We ran r²SCAN+rVV10 on a slab model of the orthorhombic Pca21 Hf0.5Zr0.5O2 (011) surface (free-standing, 8 cation layers) (polarization along c, alternating Hf and Zr planes, 1×2 supercell, 1 O²⁻ moved from the negative to the positive surface per 75 Å² cell) (remark: not checked against measurements; the k-mesh can miss a band edge) and found that its electron affinity χ of the positively poled surface, referenced to the bulk conduction band minimum is 1.79 eV and its electron affinity from the bulk CBM at the negative polar surface is 1.96 eV.
We ran optB88-vdW//rev-vdW-DF2 on the reaction Pt(acac)* → Pt* + acac* on Si-terminated PtSi(011) (axes b < a < c) (acac: acetylacetonate) (remark: the same calculation in rev-vdW-DF2 missed its lab check) and found that its forward activation barrier from the adsorbed reactant is 0.48 eV.
We ran HSE06-D3(BJ)//r²SCAN+rVV10 on the reaction O-H* + HfCl4 → O-HfCl3* + HCl at a full inhibitor layer of trimethoxy(phenyl)silane (bound by SiPh(OMe)3 + H* → SiC8H11O2* + CH4O; 2.5 per nm²) on amorphous HfO2 with 6.7 OH per nm² (1.19 nm² cell) (remark: not checked against measurements; one patch of a glass that a learned potential made; other bonds change too) and found that its energy of the adsorbed products relative to the separated reactants is 0.08 eV and its ΔE, separated reactants → separated products is 0.18 eV.
We ran r²SCAN on F_O in amorphous In-Ga-Zn-O (In:Ga:Zn = 10:1:1) (site: O, original coordination: 4 In (2.09, 2.15, 2.26, 2.42 Å)) (remark: a learned potential made the glass; not checked against measurements; one site in one model) and found that its energy change on filling the oxygen vacancy from ½F2 (charge 0 before and +1 after, Fermi level at the conduction band edge, negative if favourable) is -4.84 eV and its energy change on filling the oxygen vacancy from ½F2 (charge +2 before and +1 after, Fermi level at the conduction band edge, negative if favourable) is -4.25 eV.
When a neutral Rb atom interacting with a neutral Hf atom in vacuum (lowest-energy electronic solution found, vs. two non-interacting atoms) is calculated with scalar-relativistic ωB97M-V (remark: not checked against measurements; lacks spin-orbit coupling, which matters here), the pair potential V(r) at r = 1.1 Å is 146.8 eV, the pair potential V(r) at r = 1.2 Å is 97.85 eV, the pair potential V(r) at r = 1.3 Å is 66.34 eV, the pair potential V(r) at r = 1.4 Å is 45.53 eV, the pair potential V(r) at r = 1.5 Å is 31.64 eV and the pair potential V(r) at r = 1.6 Å is 22.09 eV.
When the reaction 1/2 O2(g) → O(surface) on initially bare Cu(111), after adsorbing 18.2 O per nm² (0.66 nm² cell) is calculated with RPBE//r²SCAN+rVV10 (remark: r2SCAN+rVV10 missed its lab check; a rebuilt layer, which a real surface needn't reach; r2SCAN+rVV10's magnetism here may be an artefact), the mean reaction energy between zero coverage and this coverage is -0.89 eV and the average reaction energy from 13.7 per nm² to this coverage is -0.61 eV.
When the Ni vacancy on Ni/Si-terminated fluorite NiSi2(331) (ideal cut, lowest-energy termination) is calculated with PBEsol + transition-state theory with r²SCAN vibrations (remark: the same calculation in r2SCAN missed its lab check on pure metals' adatoms; its lowest form is Si vacancy plus Si on Ni's site; a lower path may exist; this ideal face wouldn't be stable in equilibrium), the log10 of the defect diffusion coefficient along [-110] in cm²/s at 300 °C is -13.9.
When the aqueous cleavage of the Si-O bond of SiF3-OSi(NH2)3 (a cluster model of silicon oxynitride) by OH⁻ (3 further explicit waters, etchant at 1 mol/L, associative path) is calculated with ωB97M-V/C-PCM//B3LYP-D4 (remark: this method missed its lab check), the maximum Gibbs energy rise from the reactants or any minimum to a later transition state at 25 °C is 61.7 kJ mol⁻¹ and the log₁₀(k_TST/s⁻¹) per bond (25 °C, [etchant] = 1 M) is 2.0.
When the formation of TiCl3 and SiCl4 from TiCl4 and SiCl3 via gas-phase abstraction is calculated with PBE0-D3(BJ)//ωB97X-D3(BJ) (remark: the same calculation in ωB97M-V missed its lab check on activation energies), the H(TS) − H(separated reactants) at 298 K on the doublet (S = 1/2) surface is -9.4 kJ mol⁻¹.
We ran HSE06 on r²SCAN geometries on an O atom (bonded to 2 In and 1 Ga; 2.03 Å from the defect) at interstitial H (charge +1; as a hydroxyl; nearest metals In at 2.7 Å, In at 2.7 Å, In at 2.9 Å, Ga at 2.9 Å and In at 3.0 Å) in amorphous InGaO_x (In/Ga = 1/1) (remark: such values missed their lab check; a learned potential made the glass; the sign means little, as η is near 1) and found that its ¹⁷O NMR quadrupolar coupling parameter C_Q is -3.92 MHz.
When gaseous Al(OSiMe3)3 is calculated with PBE0-D3(BJ), the coordination bond length Al-O, central atom to ligand is 1.676 Å, the intrinsic atomic orbital (IAO) charge of the central Al atom is 1.47 e and the QTAIM atomic charge q(Al) at the central atom is 2.54 e.
We ran a collision-limit estimate on ωB97M-V//PBE0-D3(BJ) on the gas-phase reaction TiCp(OEt)3 → TiCp(OEt)2 + OEt (remark: not checked against measurements; unsure, as CCSD(T) disagrees) and found that its maximum possible log10 k∞ at 200 °C, k∞ in s⁻¹ is -15.6, its maximum possible log10 k∞ at 300 °C, k∞ in s⁻¹ is -9.3 and its maximum possible log10 k∞ at 400 °C, k∞ in s⁻¹ is -4.8.
When a vacancy of O next to interstitial H in monoclinic ZrO2 [P21/c] (charge +1, at a 3-fold site of O, C1 symmetry, local vibrational mode: the 2nd highest of 2) is calculated with r²SCAN (remark: the H fills the vacancy), the harmonic frequency is 1085 1/cm.
When the reaction CHC* → C2* + H* on Al-terminated θ-CuAl2(001) is calculated with rev-vdW-DF2 (remark: this method missed its lab check; the surface itself rearranges), the forward activation barrier from the adsorbed reactant is 0.87 eV.
When a Ge dangling bond (backed by two Ge and one O) with P in place of the Ge near the interface of SiO2 on Ge(001) (0.6 angstroms inside the germanium from interface 1) is calculated with HISS (remark: one site in one model; not checked against measurements), the passivation reaction energy (negative if exothermic) exchanging atoms with black P and Ge (Fermi level at mid-gap of Ge) is -0.69 eV.
When the reaction H* + H* → H2(g) (recombinative desorption) at two neighbouring top atoms (Ga-H and Ga-H) on H-covered GaN(0001), strained by −1.5% in its plane (0.75 ML H coverage, 1.02 nm² surface cell) is calculated with ωB97M-V//r²SCAN+rVV10 (remark: r2SCAN+rVV10 missed its lab check on barriers), the activation energy is 2.92 eV and the reverse reaction barrier relative to the adsorbed product state is 0.46 eV.
When the reaction GeH4(g) → GeH3* + H* (dissociative adsorption; GeH3 goes to the Ge atom and H to the Si atom) at the two atoms of one dimer (bare Si and bare Ge) on clean Si0.75Ge0.25(001)-2×1, strained to the lattice of Si (−1.0%) (2.36 nm² cell) is calculated with rev-vdW-DF2//r²SCAN+rVV10 (remark: r2SCAN+rVV10 missed its lab check on barriers; one random arrangement of the alloy; other bonds change too), the Ea from the adsorbed state is 0.40 eV, the relative energy of the transition state (zero = separated reactants) is -0.03 eV and the overall activation energy, largest rise from any state to a later one is 0.40 eV.
We ran LDA on wz-Al0.75Sc0.25N with a cation-site Gd concentration of 16.7% (single-domain, fully relaxed Al28Sc12Gd8N48 supercell, one special quasi-random structure) (remark: the same calculation in r2SCAN+rVV10 missed its lab check) and found that its piezoelectric charge coefficient (d33) is 30.9 pm/V, its piezoelectric charge coefficient (d31) is -12.1 pm/V, its piezoelectric charge coefficient (d15) is -4.2 pm/V and its d33,f (clamped film, along c) is 14.02 pm/V.
When the gas-phase dissociative ionization e⁻ + AlMe2(tBu) → AlMe2 + tBu⁺ + 2 e⁻ is calculated with CCSD(T)//ωB97X-D3(BJ) (remark: not checked against measurements), the thermodynamic energy threshold E_thr at 0 K is 9.82 eV.
When the reaction BuCCH → C6H9* + H* (by C-H scission; BuCCH = 1-hexyne) on bare molybdenum(110) (cell footprint 1.12 nm², gas pressure set to 10 Pa) is calculated with transition-state theory on r²SCAN+rVV10 (remark: this method missed its lab check on sticking probabilities), the Arrhenius activation energy at 250 °C, relative to the adsorbed state is 0.99 eV, the log10 of the first-order pre-exponential factor for reaction of the adsorbed species in s⁻¹ at 250 °C is 13.4, the log10(k/s⁻¹) from the adsorbed state at 250 °C is 3.9, the lg(k_rev/s⁻¹), T = 250 °C is 2.3 and the log10 of the probability of reaction per gas-surface collision at 250 °C is 0.0.
When the initial uptake of Mo(CO)6 after the inhibitor trichloro(propyl)silane (100 Pa; a full layer wherever it stays) on W(110) (bare) against a-Si3N4 terminated by NH2 at 4.3 per nm² and NH at 4.3 per nm² (P_prec = 10 Pa) is calculated with transition-state theory on r²SCAN+rVV10 (no better than guessing on published processes) (remark: this method missed its lab check on sticking probabilities; first steps on ideal surfaces, not a film's selectivity; one patch of a glass that a learned potential made; the slab has a lower form; this approach missed its lab check on selectivity; uptake on Si3N4 may be too low; uptake on W(110) is rough), the lg of the substrate-to-substrate uptake rate ratio, W(110) divided by Si3N4, T = 150 °C is 26.5 and the lg of the substrate-to-substrate uptake rate ratio, W(110) divided by Si3N4, T = 250 °C is 22.3.
We ran HSE on pašavaite (Pd3Pb2Te2) (structure optimized with r2SCAN, axes chosen so that b > c > a) and found that its ρ₀λ product along a (constant mean free path approximation) is 30.9 ×10⁻¹⁶ Ω m², its ρ₀λ product along b (constant mean free path approximation) is 29.2 ×10⁻¹⁶ Ω m², its (ρ₀λ)_c, constant mean free path is 53.8 ×10⁻¹⁶ Ω m² and its ρλ product (constant mean free path, from the direction-averaged conductivity) is 35.2 ×10⁻¹⁶ Ω m².
We ran CCSD(T)//ωB97X-D3(BJ) on the gas-phase ion-pair formation e⁻ + RhOI → RhO⁺ + I⁻ + e⁻ (remark: not checked against measurements; some of this molecule's thresholds have a large triples correction) and found that its thermodynamic energy threshold E_thr at 0 K is 8.02 eV.
We ran ωB97M-V//ωB97X-D3(BJ) on gaseous IrO2I2 (name: diiododioxoiridium) and found that its spin multiplicity of the ground state is 2.
When gaseous MoCl3(NMe2)⁻ (quartet, anion of: trichloro(dimethylamido)molybdenum) is calculated with ωB97X-D3(BJ), the Mo partial atomic charge (Hirshfeld) is 0.46 e, the lowest Cl Hirshfeld atomic charge is -0.40 e, the highest Hirshfeld charge on any Cl atom is -0.38 e, the Hirshfeld charge on the NMe2 ligand is -0.27 e, the Hirshfeld atomic spin population of molybdenum is 2.53 and the least positive Hirshfeld spin population of any chlorine atom is 0.11.
When an In atom (bonded to 5 O at 2.08 to 2.24 Å; 6.5 Å into the amorphous InGaZnO4 from the interface) in a stack of amorphous InGaZnO4 with an amorphous SiO2 overlayer (model #2) is calculated with r²SCAN ΔSCF on HSE06 geometries (remark: atoms' shifts narrowly missed their lab check; one small model of the interface), the ΔEB(In 3d) referenced to the average line position inside the a-InGaZnO4 layer is -0.20 eV.
When an inhibitor layer of methanethiol (bound by MeSH → CH3S* + ½ H2) on bare W(110) (1.48 nm² cell) is calculated with RPBE//r²SCAN+rVV10 (remark: r2SCAN+rVV10 missed its lab check on layers' densities and losses; its electronic state is in doubt), the stepwise reaction energy per added molecule for a coverage increase from 0 to 0.7 molecules/nm² is -1.70 eV, the stepwise reaction energy per added molecule for a coverage increase from 0.7 to 1.3 molecules/nm² is -1.65 eV, the stepwise reaction energy per added molecule for a coverage increase from 1.3 to 2 molecules/nm² is -1.64 eV, the stepwise reaction energy per added molecule for a coverage increase from 2 to 2.7 molecules/nm² is -1.51 eV, the stepwise reaction energy per added molecule for a coverage increase from 2.7 to 4 molecules/nm² is -1.41 eV and the stepwise reaction energy per added molecule for a coverage increase from 4 to 4.7 molecules/nm² is -1.04 eV.
When Fe on In's site in bixbyite In2O3 [Ia-3] (charge +1, spin 2, on the In site with 6 O at a mean 2.19 Å, about C2 symmetry, nucleus: In with 6 O at 2.12 to 2.39 Å, 3.85 Å from the atom with the most spin, mean of 2 alike) is calculated with HSE (remark: the isotropic part lacks core polarization), the isotropic part of the ¹¹⁵In hyperfine interaction is 6.73 MHz and the ¹¹⁵In dipolar hyperfine coupling T (A∥ = A_iso + 2T) is 0.66 MHz.
We ran transition-state theory on optB88-vdW//r²SCAN+rVV10 on tetrakis(tert-butoxo)hafnium adsorbed on a full inhibitor layer of butanethiol (bound by BuSH → C4H9S* + ½ H2; 5.7 per nm²), less one molecule per cell, on bare ruthenium(0001) (cell footprint 1.57 nm², gas pressure set to 10 Pa) (remark: not checked against measurements; with estimated vibrations) and found that its lg θeq for molecular adsorption at 250 °C, with no reactions considered is -6.9.
When gaseous BMe2(NHMe) is calculated with PBE0-D3(BJ), the coordination bond length B-C, central atom to ligand is 1.582 Å, the coordination bond length B-N, central atom to ligand is 1.399 Å, the intrinsic atomic orbital (IAO) charge of the central B atom is 0.34 e and the QTAIM atomic charge q(B) at the central atom is 2.06 e.
We ran ωB97M-V//ωB97X-D3(BJ) on the gas-phase dissociation Ti(NMe2)(OH)⁻ → Ti(NMe2) + OH⁻ (remark: not checked against measurements; a ground state's spin is unsure) and found that its dissociation energy (T = 0 K) is 3.95 eV.
We ran DD-PBE0 on HSE06 geometries on Pt at an interstitial site in diamond cubic silicon (charge +1, spin 1/2, about C2h symmetry, nucleus: Si with 4 Si at 2.35 to 2.37 Å, 3.75 Å from the atom with the most spin, mean of 4 alike) (remark: probably depends on the cell's size; the isotropic part lacks core polarization) and found that its Si-29 contact hyperfine constant is -4.63 MHz and its anisotropic ²⁹Si hyperfine constant b (A∥ = a + 2b) is -1.63 MHz.